## surface reaction C5H5* + O* → cyclo[CCHCHCHCH]* + OH* over Rh(211)
optB88-vdW//rev-vdW-DF2 results
remark: the same calculation in rev-vdW-DF2 missed its lab check
activation barrier from the separately adsorbed reactants: 1.33 eV

## elementary step CH2C(CH)CH2* + O* → CH2C(C)CH2* + OH* on Ru(10-15)
RPBE//rev-vdW-DF2 results
activation barrier from the separately adsorbed reactants: 1.68 eV

## reaction Ir(Me-amd)(CO)2* + O* → Ir(CH3NC(CH3)NCH2)(CO)2* + OH* on Ir(111), Me-amd: N,N'-dimethylacetamidinate
RPBE//rev-vdW-DF2 results
activation barrier from the separately adsorbed reactants: 1.49 eV

## conversion of adsorbed Co(tmeda)Cl2 and adsorbed Al(CH3)2Cl to adsorbed Co(tmeda)Cl and adsorbed Al(CH3)2Cl2 on the Al/Co termination of CoAl(110), tmeda: tetramethylethylenediamine
RPBE//rev-vdW-DF2 results
remark: may include the slab's own magnetism; close to its periodic image, so may depend on the cell's size; only an estimate, as no saddle converged; further bonds break past the saddle
activation barrier from the separately adsorbed reactants: 1.18 eV

## the reaction Al(CH3)3F* + TiF3* → Al(CH3)2F* + Ti(CH3)F3* on Al-terminated Al3Ti(110)
r2SCAN+rVV10//rev-vdW-DF2 results
remark: the same calculation in rev-vdW-DF2 missed its lab check; may include the slab's own magnetism
activation barrier from the separately adsorbed reactants: 0.26 eV

## conversion of adsorbed ScCl3 and adsorbed AlI2 into adsorbed AlClI2 and adsorbed ScCl2 on Al/Sc-terminated Al3Sc(111)
rev-vdW-DF2 results
remark: this method missed its lab check; the barrier may be too low, as DFT didn't follow the whole path; the top lies below the separated reactants or products
activation barrier from the separately adsorbed reactants: 0.51 eV

## the reaction WOF4* + Si* → WOF3* + SiF* on W(110)
rev-vdW-DF2 results
remark: this method missed its lab check
activation barrier from the separately adsorbed reactants: 0.42 eV

## elementary step CH3CCCCH* + O* → CH2CCCCH* + OH* on Mo(110)
r2SCAN+rVV10//rev-vdW-DF2 results
remark: the same calculation in rev-vdW-DF2 missed its lab check
activation barrier from the separately adsorbed reactants: 1.65 eV

## elementary step WCl5(ads) + H(ads) → WCl4(ads) + HCl(ads) on tetragonal WSi2(112) with Si termination
optB88-vdW//rev-vdW-DF2 results
remark: the same calculation in rev-vdW-DF2 missed its lab check; close to its periodic image, so may depend on the cell's size; only an estimate, as no saddle converged; a reactant or product has no intact minimum
activation barrier from the separately adsorbed reactants: 2.14 eV

## elementary step CH3N(CH)CH2CN(CH3)CH3* + O* → CH3N(C)CH2CN(CH3)CH3* + OH* on Ni(111)
optB88-vdW//rev-vdW-DF2 results
remark: the same calculation in rev-vdW-DF2 missed its lab check; a lower path, on which other bonds change too, may exist
activation barrier from the separately adsorbed reactants: 1.15 eV

## the reaction SiH4* + F* → SiH3* + HF* on Si-terminated IrSi(011) (axes b < a < c)
RPBE//rev-vdW-DF2 results
activation barrier from the separately adsorbed reactants: 1.79 eV

## surface step NbF5* + Si* ⟶ NbF4* + SiF* on NbSi2(10-12) terminated by Si
rev-vdW-DF2 results
remark: this method missed its lab check
activation barrier from the separately adsorbed reactants: 0.63 eV

## Al(C2H5)3I + TaI4 → Al(C2H5)2I + Ta(C2H5)I4 reaction with all species adsorbed on Al-terminated Al3Ta(110)
RPBE//rev-vdW-DF2 results
activation barrier from the separately adsorbed reactants: 1.91 eV

## the reaction Al(CH3)3Cl* + RuCl3* → Al(CH3)2Cl* + Ru(CH3)Cl3* on Al-terminated RuAl(100)
rev-vdW-DF2 results
remark: this method missed its lab check; an adsorbate has partly split; a bond is so stretched that an adsorbate may be little more than its pieces; close to its periodic image, so may depend on the cell's size; the barrier may be far too high, as the path may not begin at the reactant's lowest pose; only an estimate, as no saddle converged
activation barrier from the separately adsorbed reactants: 1.14 eV

## the reaction TiCl* + H* → Ti* + HCl* on Al-terminated γ-TiAl(110)
r2SCAN+rVV10//rev-vdW-DF2 results
remark: the same calculation in rev-vdW-DF2 missed its lab check; the energy of spin polarization is rev-vdW-DF2's; the slab's lower magnetic state isn't used; the top lies below the separated reactants or products
activation barrier from the separately adsorbed reactants: 2.71 eV